Q: What does PBE0-D3(BJ)//ωB97X-D3(BJ) give for the homogeneous gas reaction WF6 + SiH2 → W(SiH2F)F5 (bond insertion) (remark: the same calculation in ωB97M-V missed its lab check on transition metals' reaction enthalpies)?
A: The ΔH of reaction at 298 K is -206.0 kJ/mol.

Task: estimate the scalar-relativistic r2SCAN result for a pair of neutral Ge and Ag atoms in vacuum (lowest unrestricted SCF solution located).
Answer: S² expectation value at an internuclear distance of 2.2 Å 0.76

Task: estimate the ωB97M-V//ωB97X-D3(BJ) result for gaseous Sn(NCO)4 (name: tetrakis(isocyanato)tin).
Answer: N 2p weight in the hole orbital created by vertical ionization 62 %, O 2p weight in the hole orbital created by vertical ionization 34 % and root-mean-square (RMS) radius of the orbital from which the electron is removed in vertical ionization 2.5 Å

Q: What does LAK on r2SCAN geometries give for an In atom (neighbours O at 2.10, 2.12, 2.13 and 2.15 Å; nearest metal Ga at 3.08 Å; 2.22 Å from the defect) at an O vacancy holding one H (charge 0; as H on metal; the missing O was bonded to 2 In and 1 Ga; nearest metals In at 1.9 Å, Ga at 2.0 Å, In at 2.2 Å, Zn at 3.9 Å and Zn at 3.9 Å) in low-density non-crystalline InGaZnO4 (mass density 5.53 g/cm³) (remark: not checked against measurements; a learned potential made the glass; the isotropic part lacks core polarization; this form is never the stable one in HSE06)?
A: The isotropic hyperfine constant A_iso of ¹¹⁵In is 1714 MHz, the smallest-magnitude principal value of the ¹¹⁵In hyperfine tensor is 1647 MHz, the middle eigenvalue of the In-115 hyperfine matrix (ordered by magnitude) is 1652 MHz and the principal hyperfine parameter Aii of ¹¹⁵In (largest in magnitude) is 1842 MHz.

Task: estimate the ωB97M-V//ωB97X-D3(BJ) result for the gas-phase ion-pair formation e⁻ + GeH2Et → GeHEt⁺ + H⁻ + e⁻ (remark: not checked against measurements).
Answer: minimum energy thermochemically required for the reaction at 0 K 9.71 eV

Q: What does PBEsol on r2SCAN geometries give for Cu in solid solution in dititanium nitride in P42/mnm (rich limits from the elemental reference phases or the onset of spontaneous vacancy formation, neglecting secondary compound phases) (remark: the same calculation in r2SCAN missed its lab check)?
A: The equilibrium activation energy Q for diffusion via Ti vacancies in the Ti-rich limit, measured from its lowest-energy site is 6.29 eV and the equilibrium activation energy Q for diffusion via Ti vacancies in the N-rich limit, measured from its lowest-energy site is 3.79 eV.

Q: What does rev-vdW-DF2 give for a single Sn-for-Al substitution 2.2 Å under the mixed Al–Rh termination of RhAl(110) (remark: this method missed its lab check on pure metals)?
A: The E_f(Sn_Al) with μ_Sn from solid α-Sn and μ_Al from solid Al is 1.85 eV and the impurity segregation energy, E(this site) − E(same site type 4.3 Å deep) is -0.27 eV.

Q: What does r2SCAN+rVV10 give for GaMe3 adsorbed on Si(111), with one CH3 on each top Si atom (intact molecule, surface coverage 0.87 nm^-2)?
A: The surface distortion energy is 0.00 eV, the deformation energy of the adsorbate is 0.01 eV, the adsorbate-surface interaction energy relative to the deformed fragments is -0.45 eV and the non-local van der Waals contribution to the adsorption energy is -0.26 eV.

Q: What does r2SCAN+rVV10 give for a rearranged form of bare C54-TiSi2(001), after adsorbing 3.8 H per nm² (1.57 nm² cell) (remark: from a provisional projection)?
A: The average ICOHP per intact back bond to Si or Ti prior to modification, for surface Ti subsequently coordinated by 1 added H is -1.97 eV and the average ICOHP of intact back bonds to Si and Ti after modification, for surface Ti bonded to 1 added H is -1.85 eV.

Task: estimate the RPBE on rescaled r2SCAN geometries result for a freestanding 0.72-nm-thick (0001)-oriented thin film of tantalum nitride in P-6m2 (ordered array of 6.7 oxygen adatoms per nm² on the upper face of 5 atomic layers ending in tantalum on both sides) (remark: a slightly lower magnetic state may exist).
Answer: DOS at EF per conductor atom 0.574 states/(eV atom)

Q: What does r2SCAN give for boron-doped wurtzite AlN (20.8% of cation sites) (fully relaxed, single Al38B10N48 SQS)?
A: The longitudinal bulk acoustic wave velocity along the c axis, open circuit is 11.14 km s⁻¹.

Task: estimate the scalar-relativistic Hartree-Fock result for a pair of neutral Ar and Rh atoms in vacuum (lowest electronic state found, relative to the separated-atom limit) (remark: not checked against measurements).
Answer: two-body interaction energy at 0.6 Å separation 845.0 eV, two-body interaction energy at 0.7 Å separation 512.5 eV, two-body interaction energy at 0.8 Å separation 306.6 eV, two-body interaction energy at 0.9 Å separation 185.5 eV, two-body interaction energy at 1 Å separation 116.5 eV and two-body interaction energy at 1.1 Å separation 76.02 eV

Task: estimate the transition-state theory on r2SCAN+rVV10 result for the reaction O-H* + MoCp2H2 → O-MoH(C5H5)2* + H2 (MoCp2H2 = bis(cyclopentadienyl)dihydridomolybdenum) at a full inhibitor layer of bis(dimethylamino)dimethylsilane (bound by SiMe2(NMe2)2 + H* → SiC4H12N* + C2H7N; 2.1 per nm²), less one molecule per cell, on a-SiO2 slab with 4.1 surface OH per nm² (cell footprint 1.45 nm², gas pressure set to 10 Pa) (remark: not checked against measurements; a spectator ligand has slipped on or left its metal; includes a rearrangement of the surface; one patch of a glass that a learned potential made; the reference layer relaxed to a lower form; the slab has a lower form; with estimated vibrations).
Answer: Arrhenius activation energy of the reaction from the adsorbed state at 250 °C 2.60 eV, log10 of the prefactor of the reaction from the adsorbed state in s⁻¹ at 250 °C 12.7, log10 of the forward rate constant from the adsorbed state (s⁻¹) at 250 °C -12.4, log10 kr (reverse reaction, kr in s⁻¹) at 250 °C -9.6 and log10 of the reaction probability per impingement at T = 250 °C -23.3

Task: estimate the HSE06 result for magnesium-doped wurtzite ZnO (58.3% of cation sites) (fully relaxed, single Mg28Zn20O48 SQS) (remark: not checked against measurements).
Answer: cell parameter a 3.263 Å and unit-cell parameter c 5.144 Å

Q: What does r2SCAN+rVV10 give for a freestanding ZrO2 membrane with (111) faces and 2 cation layers, derived from the polar oIII polymorph (Pca2_1) (c as polar axis, both surfaces F-substituted, each with 4 × (2 F for one O) per 46 Å², P+ and P− faces as cut) (remark: not checked against measurements; the film left that phase as it relaxed, and what it became depends on the search; the phase may yet survive in DFT)?
A: The mean bond length of F bound to 1 cation (at the polarization's positive face) is 1.88 Å, the mean Bader charge of F bound to 1 cation (at the polarization's positive face) is -0.65 e, the average bond length of 2-fold coordinated F at the positive polar surface is 2.13 Å, the average Bader charge on F atoms bonded to 2 cations at the positively polarized surface is -0.73 e, the average bond length of 3-fold coordinated F at the positive polar surface is 2.24 Å and the average Bader charge on F atoms bonded to 3 cations at the positively polarized surface is -0.79 e.

Task: estimate the rev-vdW-DF2 result for c-[C(CH2CH3)CH2CH2CHCH] adsorbed on NiSi2(111) with Si termination.
Answer: net QTAIM charge on the adsorbate -0.55 e, ΔWF on adsorption, 1.15 nm² per adsorbate -0.44 eV and highest harmonic wavenumber of the adsorbate 3086 cm-1

Q: What does ωB97M-V//ωB97X-D3(BJ) give for the gas-phase dissociative electron attachment e⁻ + ZnCl2(NCMe) → ZnCl(NCMe)⁻ (as loosely held pieces) + Cl (NCMe: acetonitrile) (remark: not checked against measurements)?
A: The minimum energy thermochemically required for the reaction at 0 K is 2.37 eV.

Q: What does LDA on r2SCAN+rVV10 geometries give for a free-standing HfO2 slab (parent phase: tetragonal P42/nmc, orientation: (101), cation layers: 5) (indices for (a, b, c) = (3.6, 3.6, 5.2) Å, 1 HCl(ads) per 45 Å² on each side) (remark: not checked against measurements)?
A: The surface energy per unit area (mean of both faces, relative to the crystal and free HCl at 0 K) is 0.7 J/m2, the E_rel w.r.t. monoclinic P21/c bulk and HCl(g) at 0 K is 299.3 meV per cation, the E(parent bulk) − E(monoclinic P21/c bulk) is 114.6 meV per cation and the E_ads per HCl on the clean slab (negative if exothermic) is -2.275 eV.

Task: estimate the PBEsol + Boltzmann transport with a constant mean free path result for bcc mercury (cell and coordinates from the r²SCAN meta-GGA) (remark: the same calculation in r2SCAN missed its lab check; the lattice has imaginary phonons at 295 K in one or more functionals).
Answer: 295 K Hall concentration (unsigned, from the mean Hall coefficient) 0.954 ×10²² cm⁻³ and Hall mobility at 295 K normalized to a 1 nm mean free path 3.13 cm² V⁻¹ s⁻¹

Task: estimate the RPBE//rev-vdW-DF2 result for the surface reaction MoOCl_ads → MoO_ads + Cl_ads on single-crystal Mo(110).
Answer: transition-state energy relative to the adsorbed reactant 0.45 eV

Task: estimate the detailed balance with unit sticking on rev-vdW-DF2 result for AlCpI2 adsorbed on Al-terminated Al3Ta(110) (remark: this method missed its lab check on binding energies).
Answer: lg(k_des/s⁻¹) at T = 200 °C -9.1, lg(k_des/s⁻¹) at T = 300 °C -4.4 and lg(k_des/s⁻¹) at T = 400 °C -1.1

Q: What does optB88-vdW//rev-vdW-DF2 give for adsorbed CH2CHCH on the Si-terminated (011) surface of MnP-type RhSi (axis convention b < a < c) (remark: the same calculation in rev-vdW-DF2 missed its lab check)?
A: The ΔEf [CH4(g)/H2(g) reference] is 2.53 eV.

Q: What does transition-state theory on HSE06-D3(BJ)//r2SCAN+rVV10 give for the reaction Mo(CO)6 → Mo(CO)5* + CO at a full inhibitor layer of butanoic acid (bound by nPrCOOH + OH* → C4H7O2* + H2O; 4.5 per nm²) on a-Al2O3 slab with 7.2 surface OH per nm² (cell footprint 1.11 nm², gas pressure set to 10 Pa) (remark: not checked against measurements; a surface atom is drawn up, over an unknown barrier; from a constrained structure, not a true saddle; one patch of a glass that a learned potential made; the slab has a lower form; with estimated vibrations)?
A: The log10 of the forward rate constant from the adsorbed state (s⁻¹) at 250 °C is -40.0.

Q: What does r2SCAN on r2SCAN+rVV10 geometries give for a freestanding Hf0.5Zr0.5O2 membrane with (101) faces and 8 cation layers, derived from the polar oIII polymorph (Pca2_1) (polar along c, Hf and Zr ordered in alternate layers, positive face carrying 2 extra OH⁻ and negative face 2 extra H⁺ per 37 Å²) (remark: not checked against measurements; it may have no barrier to the lower form; sensitive to the arrangement of H; only metastable)?
A: The vacuum level on the side the polarization points toward minus that on the opposite side is 0.58 eV.